DFT (PBEsol) gives hexagonal WC (space group P-6m2) (remark: not checked against measurements) a ballistic conductance per unit area across the (0001) plane of 0.250 ×10¹⁵ S/m², a ballistic conductance per unit area across the (10-10) plane of 0.304 ×10¹⁵ S/m², a ballistic conductance per unit area across the (11-20) plane of 0.304 ×10¹⁵ S/m², a ballistic conductance per unit area across the (10-11) plane of 0.309 ×10¹⁵ S/m² and a ⟨G/A⟩ in the ballistic limit, averaged over all plane normals of 0.303 ×10¹⁵ S/m².
PBEsol on HSE06 geometries gives a Re-on-Si substitution in alpha-quartz silica (space group No. 154) (spin-2 center in the -1 charge state, symmetry close to C2) (remark: the ground state is unsure) a total net spin on oxygen atoms of 0.91 electrons, a total net spin on rhenium atoms of 3.02 electrons and a total net spin on silicon atoms of 0.07 electrons.
r2SCAN meta-GGA predicts that GaN (wurtzite), Li content 12.5% and Ti content 25% of cation sites (fully relaxed, single Ga30Ti12Li6N48 SQS, single domain) (remark: the same calculation in r2SCAN+rVV10 missed its lab check; functionals disagree widely) has a piezoelectric coefficient d33 of 7.3 pm/V and a d33,f piezo coefficient of a clamped thin film (c-axis direction) of 4.92 pm/V.
RPBE ΔSCF on r²SCAN+rVV10 geometries predicts that a Cl atom (bonded to Al, and to Ru of the surface) of intact adsorbed AlMe2Cl on adsorbate-free Ru(0001) (at a coverage of 0.99/nm²) (remark: its lab check passed, but had no case like this; at best metastable, as a reacted form is lower) has a Cl 2p3/2 core-level binding energy relative to E_F (calibrated against one experimental peak) of 198.97 eV.
LAK ΔSCF on r²SCAN geometries gives an In atom (with a share of the trapped electrons; neighbours O at 2.05, 2.10, 2.15 and 2.22 Å; nearest metal In at 2.81 Å; 5.82 Å from the defect) at an O vacancy holding one H (charge -1; as H on metal; the missing O was bonded to 2 Ga and 1 Zn; nearest metals Ga at 1.8 Å, Zn at 2.0 Å, Ga at 2.8 Å, Zn at 3.1 Å and Zn at 3.6 Å) in low-density a-InGaZnO4 (ρ = 5.24 g/cm³) (remark: not checked against measurements; a learned potential made the glass; it may ionize in a larger cell; metals trap two of the electrons, and in HSE06 such forms are almost never as stable as charge +1; without the cell's charged background, about 0.2 eV higher per unit of positive charge) an E_B(In 3d) − ⟨E_B(In 3d, defect-free film)⟩ of -0.79 eV.
DFT (PBEsol) predicts that randomly placed N vacancies in ZrN (space group Fm-3m) (2.9 per 100 lattice sites, or 6% of the N sites) has a N(E_F) of 0.34 states/(eV atom).
r²SCAN+rVV10 gives bis(tert-butylimido)bis(dimethylamido)molybdenum adsorbed on bare Pt(111) (1.07 nm² cell) (remark: its electronic state is in doubt) a shortest adsorbate–surface Mo–Pt distance (Mo of the adsorbate, Pt of the surface) of 2.60 Å, a shortest adsorbate–surface N–Pt distance (N of the adsorbate, Pt of the surface) of 2.09 Å, an adsorption-induced elongation of the molecule's longest-stretched Mo-N bond of 14 % and a q_Bader of the adsorbed molecule of 0.37 e.
rev-vdW-DF2 gives the reaction MoH(CO)3* → MoH(CO)2* + CO* on Mo(110) (remark: this method puts whole depositions too far uphill) a ΔE_rxn (species adsorbed separately) of -0.17 eV.
transition-state theory on r²SCAN+rVV10 predicts that the reaction MoCl5 → MoCl4* + Cl* at a full inhibitor layer of (dimethylamino)trimethylsilane (bound by SiMe3(NMe2) + H* → SiC3H9* + C2H7N; 2.5 per nm²), less one molecule per cell, on a-HfO2 with an OH site density of 6.7 sites/nm² (1.19 nm² surface unit cell, gas-phase pressure of 10 Pa) (remark: not checked against measurements; one patch of a glass that a learned potential made; the product can fall back, so it assumes a further step that takes 1 s; with estimated vibrations) has a log10 of the net rate per site in s⁻¹ at 250 °C, ignoring competing reactions of -10.6, a log10 of the net rate per site in s⁻¹ at 400 °C, ignoring competing reactions of -8.0 and a log10 of the net rate per site in s⁻¹ at 550 °C, ignoring competing reactions of -8.0.
harmonic transition-state theory on RPBE//rev-vdW-DF2 predicts that the fragmentation of surface-bound Mo(HBr)(NH2)Br3 into surface-bound Mo(NH2)Br3 and HBr on the (001) face of beta-Mo2N terminated by molybdenum and nitrogen has a log10 of the forward rate constant in s⁻¹ at 200 °C of 13.0, a log10 of the forward rate constant in s⁻¹ at 300 °C of 13.1, a log10 of the forward rate constant in s⁻¹ at 400 °C of 13.1 and a common logarithm of the rate constant of the back reaction in s⁻¹ per site, at 300 °C and unit coverages of 11.9.
r²SCAN-D4//ωB97X-D3(BJ) predicts that the gas-phase dissociative ionization e⁻ + SnEt → Sn⁺ + C2H5 + 2 e⁻ (remark: not checked against measurements) has a thermochemical onset at 0 K of 9.13 eV.
r2SCAN meta-GGA predicts that cleavage through a sheet of Sn on Cu sites in the (111) plane of copper (space group No. 225) (4.52 Sn atoms/nm² (1 per 4 primitive surface cells), charge-neutral supercell, cleaved between atomic layers 2.06 Å apart, Sn on the relaxed cleavage surface) has a work function φ (of the face with Sn) of 4.5 eV.
RPBE//r²SCAN+rVV10 gives the reaction GeCl2(g) → GeCl2* (addition to dangling bonds; the Ge atom bridges the two sites) at two neighbouring rebonded atoms at a step's foot (bare Si and bare Si) on otherwise H-passivated Si(001)-2×1 surface with rebonded SB steps (4.73 nm² surface cell) (remark: not checked against measurements; other bonds change too) an E(product) − E(separated reactants) of -1.23 eV.
scalar-relativistic r²SCAN gives an isolated Co⁰–Au⁰ atom pair (lowest-lying state found, unrestricted orbitals) (remark: spin-contaminated, so the true ground state's may differ) a number of spin-up minus spin-down electrons with the atoms 1.1 Å apart of 2, a number of spin-up minus spin-down electrons with the atoms 1.4 Å apart of 2 and a number of spin-up minus spin-down electrons with the atoms 1.5 Å apart of 2.
RPBE-D3(0) on r²SCAN+rVV10 geometries predicts that one Xe atom on free-standing monolayer h-BN with a ten-atom hole (two fused rings) whose 8 rim atoms each carry one H (the relaxed defect's two sides differ, and one is called the upper) (remark: r2SCAN+rVV10 missed its lab check on the few such cases measured) has an adsorption energy (in its physisorption well on the upper side, negative if bound) of -0.148 eV and an adsorption energy (in its physisorption well on the way out below, negative if bound) of -0.197 eV.
r²SCAN-D4//ωB97X-D3(BJ) predicts that an intermediate of the gas-phase ligand exchange RhCp(CO)2 + AlCl3 → RhCl(CO)2 + AlCpCl2 (singlet, both breaking and forming bonds present) (remark: not checked against measurements) has an enthalpy at 298 K with respect to the infinitely separated reactants of -27.7 kJ mol⁻¹.